Computed values

## TlBiTe2 (R-3m)
r²SCAN+rVV10 results
calculated density: 8.00 g/cm³
cohesive energy per atom: 2.82 eV per atom
experiment: density = 8.06 g/cm³ (rhombohedral, experimental density)

## monoclinic Cs<sub>4</sub>Ni<sub>3</sub>F<sub>12</sub> (P2/m)
r²SCAN+U results
calculated density: 4.56 g/cm³
formation energy with respect to competing phases: 16 meV per atom

## cubic YPd<sub>6</sub>Tl (Fm-3m)
r2SCAN meta-GGA results
calculated density: 11.48 g/cm³
cohesive energy per atom: 4.39 eV per atom
density of states at the Fermi level: 0.442 per eV per atom

## tetragonal TaNb<sub>4</sub>OsSi<sub>2</sub> (I4/mcm)
GGA-PBE results
calculated density: 9.97 g/cm³
formation energy with respect to competing phases: 139 meV per atom
cohesive energy per atom: 7.12 eV per atom
density of states at the Fermi level: 0.77 per eV per atom

## rhombohedral AuIrS<sub>2</sub> (R-3m)
vdW-DF3-opt2 results
calculated density: 9.78 g/cm³
formation energy with respect to competing phases: 17 meV per atom

## trigonal Rb<sub>5</sub>In<sub>4</sub>I<sub>9</sub> (P-3m1)
r2SCAN meta-GGA results
calculated density: 3.96 g/cm³
formation energy with respect to competing phases: 28 meV per atom
cohesive energy per atom: 2.54 eV per atom

## tetragonal KSbF<sub>6</sub> (P4<sub>2</sub>/mcm)
GGA-PBE results
calculated density: 3.14 g/cm³
formation energy with respect to competing phases: 7 meV per atom
cohesive energy per atom: 3.86 eV per atom
experiment: KSbF6 (cubic, Ia-3): density = 3.457 g/cm³

## Li2MnCrO4 (C2/c)
r²SCAN+U results
calculated density: 4.29 g/cm³
formation energy with respect to competing phases: 17 meV per atom

## cubic LiBa<sub>4</sub>Sb<sub>3</sub>O<sub>12</sub> (Im-3m)
r2SCAN meta-GGA results
calculated density: 6.61 g/cm³
formation energy with respect to competing phases: -41 meV per atom
cohesive energy per atom: 4.95 eV per atom

## cubic RbMnCrF<sub>6</sub> (F-43m)
GGA-PBE results
calculated density: 3.73 g/cm³
formation energy with respect to competing phases: 9 meV per atom
cohesive energy per atom: 4.36 eV per atom
experiment: RbMnCrF6 (cubic, Fd-3m): density = 3.76 g/cm³ (pycnometry)

## AcPO4 (P6222)
r2SCAN meta-GGA results
calculated density: 5.07 g/cm³
formation energy with respect to competing phases: 47 meV per atom
cohesive energy per atom: 6.33 eV per atom

## orthorhombic NaOH (Ama2)
r²SCAN+D3 results
calculated density: 2.41 g/cm³
formation energy with respect to competing phases: 21 meV per atom
experiment: NaOH (Cmcm): density = 2.03 g/cm³

## vacancy-ordered double perovskite Cs2PdBr6 (Fm-3m)
r2SCAN meta-GGA results
calculated density: 4.53 g/cm³
formation energy with respect to competing phases: -46 meV per atom
cohesive energy per atom: 2.68 eV per atom

## LuCuS2 (R-3m)
r²SCAN+rVV10 results
calculated density: 6.99 g/cm³
formation energy with respect to competing phases: 146 meV per atom
cohesive energy per atom: 5.14 eV per atom

## hexagonal Lu(OH)<sub>3</sub> (P6<sub>3</sub>)
r²SCAN+rVV10 results
calculated density: 5.73 g/cm³
formation energy with respect to competing phases: 30 meV per atom
cohesive energy per atom: 4.96 eV per atom

## tetragonal PaAs<sub>2</sub> (P4/nmm)
GGA-PBEsol results
calculated density: 10.01 g/cm³
density of states at the Fermi level: 0.59 per eV per atom

## monoclinic Tl<sub>3</sub>GaF<sub>6</sub> (P2<sub>1</sub>/c)
r²SCAN+rVV10 results
calculated density: 7.55 g/cm³
formation energy with respect to competing phases: -18 meV per atom
cohesive energy per atom: 3.92 eV per atom

## tetragonal SrV<sub>2</sub>P<sub>2</sub> (I4/mmm)
GGA-PBE results
calculated density: 4.55 g/cm³
formation energy with respect to competing phases: 75 meV per atom
cohesive energy per atom: 4.74 eV per atom
density of states at the Fermi level: 0.62 per eV per atom

## Mg(OH)2·H2O (P1)
r²SCAN+D3 results
calculated density: 2.08 g/cm³
formation energy with respect to competing phases: 35 meV per atom

## trigonal Mn<sub>4</sub>FeGe<sub>3</sub> (P-31m)
GGA-PBE results
calculated density: 7.57 g/cm³
formation energy with respect to competing phases: 27 meV per atom
cohesive energy per atom: 4.05 eV per atom
density of states at the Fermi level: 0.62 per eV per atom

## cubic Rh<sub>2</sub>HfIn (Fm-3m)
r2SCAN meta-GGA results
calculated density: 12.44 g/cm³
formation energy with respect to competing phases: 24 meV per atom
cohesive energy per atom: 5.77 eV per atom
density of states at the Fermi level: 0.66 per eV per atom

## MgTi2O4 (P41212)
r2SCAN meta-GGA results
calculated density: 4.01 g/cm³
formation energy with respect to competing phases: 18 meV per atom
cohesive energy per atom: 6.30 eV per atom
experiment: MgTi2O4 (spinel, Fd-3m): density = 4.05 g/cm³ (pycnometry)

## orthorhombic YCoB<sub>4</sub> (Cmmm)
r2SCAN meta-GGA results
calculated density: 5.57 g/cm³
formation energy with respect to competing phases: -11 meV per atom
density of states at the Fermi level: 0.17 per eV per atom

## orthorhombic K<sub>2</sub>AuAs (Cmcm)
r2SCAN meta-GGA results
calculated density: 4.92 g/cm³
formation energy with respect to competing phases: -56 meV per atom
cohesive energy per atom: 2.62 eV per atom

## cubic K<sub>2</sub>PtI<sub>6</sub> (Fm-3m)
r²SCAN+rVV10 results
calculated density: 5.03 g/cm³
formation energy with respect to competing phases: 19 meV per atom
cohesive energy per atom: 2.71 eV per atom
experiment: density = 4.96 g/cm³ (cubic)

## triclinic ordered SO<sub>3</sub>I<sub>2</sub>Cl<sub>2</sub> (P-1)
r²SCAN+D4 results
calculated density: 3.17 g/cm³
formation energy with respect to competing phases: 65 meV per atom

## orthorhombic Rb<sub>2</sub>Hg<sub>3</sub>Se<sub>4</sub> (Ibam)
r²SCAN+rVV10 results
calculated density: 6.64 g/cm³
formation energy with respect to competing phases: -44 meV per atom
cohesive energy per atom: 2.35 eV per atom

## tetragonal Ho<sub>3</sub>Tl<sub>2</sub> (P4/mbm)
GGA-PBE results
calculated density: 10.43 g/cm³
formation energy with respect to competing phases: 54 meV per atom
density of states at the Fermi level: 0.92 per eV per atom

## Li2Mn2OS2 (I4/mmm)
r2SCAN meta-GGA results
calculated density: 3.20 g/cm³
formation energy with respect to competing phases: 82 meV per atom
cohesive energy per atom: 4.05 eV per atom

## ScAlCO (R-3m)
r²SCAN+rVV10 results
calculated density: 3.59 g/cm³
cohesive energy per atom: 6.58 eV per atom

## tetragonal SrNi<sub>2</sub>Zn<sub>2</sub> (I4/mmm)
r2SCAN meta-GGA results
calculated density: 6.37 g/cm³
cohesive energy per atom: 2.94 eV per atom
density of states at the Fermi level: 0.44 per eV per atom

## zinc-blende MnO
r2SCAN meta-GGA results
calculated density: 4.61 g/cm³
formation energy with respect to competing phases: -88 meV per atom
cohesive energy per atom: 4.95 eV per atom
experiment: MnO (Fm-3m): density = 5.43 g/cm³ (293 K); MnO (NaCl type, Fm-3m): cohesive energy = 218.6 kcal/mol